With DFT (r2SCAN), we obtain for pyrochlore La2Ir2O7 a net magnetic moment of 0.00 μB per atom.

With r2SCAN+U, we obtain for kutnohorite CaMn(CO3)2 a net magnetic moment of 0.00 μB per atom.

Calculations on La2NiAl4Ge2 (I4/mmm) with DFT (r2SCAN) yield a net magnetic moment of 0.11 μB per atom.

With DFT (r2SCAN), we obtain for modderite (cobalt arsenide) a net magnetic moment of 0.17 μB per atom.